DFT results

- ordered Hf₀.₅Zr₀.₅O₂ (space group Pc, no. 7), La–Sc defect pair (LaZr–ScHf), ordered mixed crystal: HSE06 metastable transition level above valence band (0/-1) 1.51 eV, metastable transition level below conduction band (0/-1) 4.07 eV, metastable transition level above valence band (-1/-2) 1.04 eV, metastable transition level below conduction band (-1/-2) 4.54 eV
- BaMg₂Sb₂ (space group P-3m1, no. 164), Ba self-interstitial (Baᵢ), under the most favorable growth conditions for the defect: r2SCAN+rVV10 with HSE06 band edges (remark: further charges may be stable) formation energy with Fermi level at valence band top (charge +2) 0.27 eV, formation energy with Fermi level at valence band top (charge +1) 1.54 eV, formation energy with Fermi level at valence band top (charge 0) 2.88 eV
- α-quartz SiO₂, As–C defect pair (AsSi–CSi): HSE06 (remark: the host may rearrange around As_Si–C_Si(-1)) metastable transition level above valence band (0/-1) 3.51 eV, metastable transition level below conduction band (0/-1) 4.27 eV
- PbZrO3 (space group R-3): HSE06 theoretical layer band gap 4.85 eV
- BaPdSi₃ (space group I4mm, no. 107), (1 0 1)-oriented surface, outermost layer Si, subsurface Pd and, on the other side, outermost layer Ba, subsurface Si and Si: r2SCAN mean surface energy 0.99 J/m², mean tensile surface stress averaged over directions 1.7 N/m
- Ba₅Cd₂Sb₄O₂ (space group C2/m, no. 12), (0 1 0)-oriented surface, outermost layer Ba₅Cd₂Sb₄O₂, subsurface Ba₅Cd₂Sb₄O₂, from the bulk band edges: HSE06 ionization energy 3.25 eV
- Pb₆CdTeO₁₀ (space group C222₁, no. 20), (0 1 1)-oriented surface, outermost layer 2 Pb (out of Pb₂O₂), subsurface 2 O (out of Pb₂O₂) and PbO, from the bulk band edges: HSE06 electron affinity 2.76 eV
- K₂Cd(SeO₃)₂ (space group R-3m, no. 166), O-site Cl (ClO): HSE06 transition level above valence band (+1/0) 2.49 eV, transition level below conduction band (+1/0) 2.98 eV, transition level above valence band (0/-1) 3.50 eV, transition level below conduction band (0/-1) 1.97 eV
- BaMg₃(CO₃)₄ (space group R32, no. 155), antisite Ba on the Mg sublattice (BaMg): r2SCAN with HSE06 band edges (remark: further charges may be stable) zero phonon line (electron capture at charge +1) 5.45 eV, relaxation energy (electron capture at charge +1) 1.53 eV, mean phonon energy (electron capture at charge +1) 93 meV, classical barrier to nonradiative capture (electron capture at charge +1) 2.51 eV, emission peak if radiative (electron capture at charge +1) 3.92 eV, emission width at 300 K (electron capture at charge +1) 0.91 eV
- C₁₀H₈N₆Se₂Zn (space group Cmce, no. 64): r2SCAN+rVV10 exfoliation energy 18.1 meV/Å², exfoliation energy 28 meV/atom, layer ionisation energy 5.29 eV, layer electron affinity 3.23 eV
- rutile TiO₂ (space group P4₂/mnm, no. 136), Ti-site Mg (MgTi): HSE06 (remark: sensitive to the host's soft mode) net spin moment (charge 0) 0 μB, net spin moment (charge -2) 0 μB
- rhombohedral BiI3 (space group R-3), Mg on Bi's site, in equilibrium with the phases into which the crystal would decompose: r2SCAN+rVV10 with HSE06 band edges (remark: further charges may be stable) formation energy with Fermi level in mid gap 0.47 eV